B32 LiCd
functional: rVV10
near-Fermi-level density of states (DOS, window half-width ≈ 0.2 eV): 0.345 states/eV per atom
average Fermi velocity: 9.980 10⁵ m/s
Hill-averaged shear modulus G_H: 13.19 GPa
Young's modulus E in the Hill approximation: 35.22 GPa
elastic constant C11: 40.28 GPa
elastic constant C12: 33.43 GPa